Computed values

Task: estimate the ωB97M-V/SMD//B3LYP-D4 result for the aqueous cleavage of the Mo-O bond of MoO2(OH)-OMoO2OH (a cluster model of MoO3) by F⁻ (4 further explicit waters, etchant at 1 mol/L, a path on which the metal first binds the new group) (remark: this method missed its lab check; includes the metal's uptake of water; the metal may hold too few waters; forms with a further bridge, which can be much lower, were left out).
Answer: Gibbs free energy of the reactant complex relative to the separated reactants at 25 °C -29.4 kJ mol⁻¹, ΔG‡(TS1) vs. separated reactants (Mo–F formation + H transfer, 25 °C) -16.0 kJ mol⁻¹, intermediate free energy referenced to the free reactants (bond not yet broken, entering group other than water bonded to the metal, 25 °C) -52.5 kJ mol⁻¹, Gibbs free energy of TS2 (Mo–O bond cleavage with H transfer) relative to the separated reactants at 25 °C -11.2 kJ mol⁻¹ and Gibbs free energy of the product complex relative to the separated reactants at 25 °C -34.8 kJ mol⁻¹

Task: estimate the HISS result for the C interstitial near the SiO2/4H-SiC(11-20) interface (interface 2, site 0.7 Å inside 4H-SiC, bonding (1C, 3Si) at +2 and (1C, 3Si) at -2) (remark: one site in one model; includes a wider rearrangement of the stack; the defect moves or rebonds away from this site; not converged with the cell's size; the same calculation in HSE06 missed its lab check).
Answer: E_t − E_v (0/-2), 4H-SiC 2.89 eV